PET-MAD-S 1.6 (machine-learned potential) predicts that GaB2P2Sb (space group P3m1) has an average volume per atom of 16 Å³ per atom. GFN1-xTB (tight binding) gives C2GeSi7 (space group R3m) an average volume per atom of 18 Å³ per atom. SevenNet-l3i5 (machine-learned potential) gives InTlThF₆ (space group P6̄) an average volume per atom of 18 Å³ per atom. PBEsol gives Mg₂SrSb₂O₈ (space group R3̄) an average volume per atom of 13 Å³ per atom. r2SCAN predicts that In₃Zn₃Pt₂PdZr₃ (space group Imm2) (at 20 GPa) has an average volume per atom of 16 Å³ per atom. r2SCAN predicts that V₄TaHf (space group F4̄3m) has an average volume per atom of 15 Å³ per atom. rVV10 gives ZrSSe (space group P21/m) an average volume per atom of 25 Å³ per atom. BEEF-vdW gives BiZnCaSrAs (space group Cmc2₁) an average volume per atom of 29 Å³ per atom.